We ran rev-vdW-DF2 on the band of the Hf-O stretch of OH bonded to Hf (mixed with the bend of OH bonded to Hf; one mode per cell) at the reacting site after the step Hf-O-H* + SiMe3(NMe2) → Hf-O-SiMe3* + HNMe2 (earlier: HfCl4 binds at O-H and loses Cl as HCl, then H2O replaces the grafted group's Cl with OH, releasing HCl (three times)) on OH-terminated α-cristobalite SiO2(101) with 4.9 single Si-OH groups per nm² (1.6 nm² cell) (remark: another conformer than in r2SCAN+rVV10; the product may have lower forms) and found that its average length of the stretching bonds is 1.999 Å.
We ran rev-vdW-DF2 on the band of the Si-O stretch of OH bonded to Si (mixed with the antisymmetric Si-N stretch of NH bonded to two Si; the lower in wavenumber of 2 such; 6 modes per cell) on β-Si3N4(0001) functionalized with OH at 6.0/nm² and NH at 6.0/nm² (1.5 nm² cell) and found that its average length of the stretching bonds is 1.645 Å.
We ran rev-vdW-DF2 on the band of the Si-O stretch of O bonded to two Hf and Si (mixed with the symmetric N-C stretch of CH3 bonded to N; one mode per cell) at the reacting site after the step SiMe2(NMe2)2 → SiMe2(NMe2)* + NMe2* on adsorbate-free (-111) face of monoclinic-phase HfO2 (1.3 nm² cell) (remark: the product may have lower forms) and found that its average length of the stretching bonds is 1.645 Å.
When the band of the symmetric C-H stretch of CH3 bonded to In (2 modes per cell) at the reacting site after the step InMe3 → InMe2* + Me* on Ru(0001) with no preadsorbed species (1.0 nm² cell) is calculated with rev-vdW-DF2 (remark: the product may have lower forms), the average length of the stretching bonds is 1.100 Å.
When the band of the N-H stretch of NH bonded to Hf and Si (one mode per cell) at the reacting site after the step N-H* + Hf(NEtMe)4 → N-Hf(NEtMe)3* + HNEtMe on Si(100)-(2×1), with one NH2 and one H on each dimer, and every NH2 on the same side of the row (1.2 nm² cell) is calculated with rev-vdW-DF2 (remark: the product may have lower forms), the average length of the stretching bonds is 1.028 Å.
When the band of the Al-O stretch of O bonded to Al and three Zn (mixed with the motion of the slab's own bonds; one mode per cell) at the reacting site before the step AlMe2* → AlMe* + Me* (earlier: AlMe3 monomer dissociates at its bond to Me) on clean a-InGaZnO4 (1.2 nm² cell) is calculated with DFT (PBEsol) (remark: one small patch, and a learned potential made the glass), the average length of the stretching bonds is 1.873 Å.